Calculated properties

Calculations on hydrogen interstitial near the heterointerface of an amorphous ZrO₂ film on amorphous Al₂O₃ (z = 0.6 Å into a-Al₂O₃ (z = 0 at interface 1), nearest bonded atoms 1 O at q = +1, 1 Al and 1 Zr at q = -1) with HISS (remark: one site in one model; shallow levels aren't counted) yield a q(E_F = E_VBM), a-ZrO₂ of 1 e and a stable charge q with the Fermi energy at the amorphous ZrO₂ conduction-band edge of -1 e.